| Crystal | Symmetry | System | Method | Remark | Result |
|---|---|---|---|---|---|
| cyclo[C(CH2CH3)(O)CHCHCHCHCH] adsorbed on Mo(321) | - | - | RPBE//rev-vdW-DF2 | the same calculation in rev-vdW-DF2 missed its lab check | formation energy (against CH4(g), H2O(g) and H2(g)) 7.71 eV |
| dissociation of HCO* into CH* and O* on Si-terminated hexagonal MoSi2(10-11) | - | - | rev-vdW-DF2 | - | C-O distance in the transition state (breaking bond) 2.06 Å; magnitude of the transition state's imaginary frequency (rigid slab) 234 cm-1; net Bader charge on the adsorbate in the transition state -2.34 e; zero-point correction to the forward barrier -0.05 eV |
| cristobalite-like germanium diselenide | #122 | Ge-site Fe | DD-RSH-CAM | this method missed its lab check on levels | emission width at 300 K (hole capture at charge -2) 0.28 eV |
| amorphous SiO2 surface with an OH density of 4.1 nm⁻² | - | reaction O-H* + MoOF4 → O-MoOF3* + HF at a full inhibitor layer of (dimethylamino)trimethylsilane (bound by SiMe3(NMe2) + H* → SiC3H9* + C2H7N; 2.8 per nm²), less one molecule per cell,, surface cell area 1.45 nm², p = 10 Pa | transition-state theory on optB88-vdW//r2SCAN+rVV10 | not checked against measurements; one patch of a glass that a learned potential made; the slab has a lower form; with estimated vibrations | log10 of the net rate per site in s⁻¹, ignoring competing reactions (250 °C) -1.5; log10 of the net rate per site in s⁻¹, ignoring competing reactions (400 °C) -1.1; log10 of the net rate per site in s⁻¹, ignoring competing reactions (550 °C) -0.9 |
| a-Ga2O3:O_i | - | Fermi level at the CBM, chemical potential set by ½O2, site forming a peroxide-type O–O dimer in the 0 charge state, with Ga neighbors at 1.92 and 2.08 Å from one atom and 1.89 and 2.10 Å from the other | HSE06 | a learned potential made the glass; not checked against measurements, and a related check on crystals missed; one site in one model | formation energy (charge 0) 1.34 eV |
| interstitial H near the interface of SiO2 on the polar faces of 4H-SiC (model 3) | - | 5.0 Å into the 4H-SiC from interface 1, the Si face, (0001), of 4H-SiC against SiO2, bonded to 1 C + 1 Si at charge +1, bonded to 4 Si at charge -1 | HSE06 | one site in one model; a metastable level; its depth differs with its charge; this method missed its lab check; includes rebonding | vertical level above valence band of 4H-SiC (charge 0 to -1) 1.99 eV; relaxation energy after the vertical transition (charge 0 to -1) 0.82 eV; vertical level above valence band of 4H-SiC (charge -1 to 0) 0.53 eV; relaxation energy after the vertical transition (charge -1 to 0) 0.63 eV; mass-weighted displacement ΔQ between the charge states (0/-1) 3.4 amu^½ Å |
| nitrogen-on-oxygen substitutional defect in InGaZnO4 (amorphous, 270 K/ps cooling) | - | O site, d(O–Zn) = 1.87, 1.98 Å and d(O–In) = 2.08, 2.22 Å in the pristine structure | r2SCAN | a learned potential made the glass; not checked against measurements, and a related check on crystals missed; a single hole may be bound too weakly; one site in one model; includes a lasting rearrangement of the glass | effective correlation energy U -0.29 eV |
| single Al atom adsorbed on Ta(110) | - | - | PBEsol | the same calculation in r2SCAN+rVV10 missed its lab check on barriers | hopping diffusion barrier in the easiest direction 0.394 eV |
| elementary step NH3* → NH2* + H* on Ru(0001) precovered with 1.3 cyclopentadienyl groups per nm² | - | simulation cell of 1.59 nm² in the surface plane | optB88-vdW//rev-vdW-DF2 | the same calculation in rev-vdW-DF2 missed its lab check on clean surfaces' barriers; any barrier to entering the layer is left out | energy of the transition state relative to the gas-phase reactant 0.20 eV |
| inward diffusion of C at the Al/Co-terminated CoAl(110) surface | - | 1.5 C atoms/nm², from its most stable site up to 2.15 Å deep to that 2.15 to 4.3 Å deep | rev-vdW-DF2 | not checked against measurements | overall barrier (without zero-point energy) 2.34 eV; zero-point correction to the barrier -0.02 eV; rate prefactor (300 °C) 8.2e+12 s⁻¹ |
| bixbyite In2O3 | Ia-3 | Hf on In's site next to a vacancy of In, charge -2, on the In site with 6 O at 2.18 Å and the In site with 6 O at 2.13 to 2.23 Å, atom: Hf with 6 O at 1.97 to 2.24 Å, part of the defect | r2SCAN ΔSCF | such values missed their lab check, which had only other elements; the frozen core may make Hf's shifts 10 to 20% too large | core-level Hf 4f binding-energy shift (relative to Hf on In's site at charge +1) -1.34 eV; initial-state part of the Hf 4f shift (relative to Hf on In's site at charge +1) -1.37 eV; final-state (screening) part of the Hf 4f shift (relative to Hf on In's site at charge +1) 0.03 eV |
| hydroxylated monoclinic HfO2(-111), with 2.3 terminal OH and 2.3 bridging OH per nm² | - | reaction O-Hf(C5H5)(NMe2)2* + OH → O-Hf(C5H5)(NMe2)(OH)* + NMe2 (ligand's substitution by a radical; following O-H* + HfCp(NMe2)3 → O-Hf(C5H5)(NMe2)2* + HNMe2; the grafted Hf is bonded to two O of the surface), 1.31 nm² cell | RPBE//r2SCAN+rVV10 | not checked against measurements | reaction energy (from the separated reactants to the separated products) -2.93 eV |
| gas-phase dissociative ionization e⁻ + Ru(PhEt)(cod) → Ru(PhEt) + cod⁺ + 2 e⁻ | - | PhEt: ethylbenzene, cod: 1,5-cyclooctadiene | B2GP-PLYP-D3(BJ)//ωB97X-D3(BJ) | not checked against measurements; the double hybrid and the other functionals disagree | thermochemical threshold energy at 0 K 12.78 eV |
| zinc-blende boron phosphide | #216 | B-site Al | HSE06 | - | only stable charge 0.00 e |
| clean (001) surface of anatase TiO2 | - | etch step HF(g) → F (on 1 Ti) + H (on 1 O) (HF splitting its H-F bond, starting over Ti and O), lateral cell area of 1.28 nm² | ωB97M-V//r2SCAN+rVV10 | not checked against measurements | reaction energy (from the separated reactants to the product) -2.59 eV |
| aqueous conversion of [Sn(C3H4N2)(H2O)3]²⁺ (distorted seesaw, singlet, ligand bound by 1 ring N, protonated at ring N) to [Sn(C3H4N2)(H2O)5]²⁺ (pentagonal pyramidal, singlet, ligand bound by 1 ring N, protonated at ring N) | - | balanced by liquid water; ligand, in any protonation state: imidazole | r2SCAN-D4/SMD//B3LYP-D4 with no outer waters | not checked against measurements | standard Gibbs energy change at 25 °C 12.8 kJ/mol |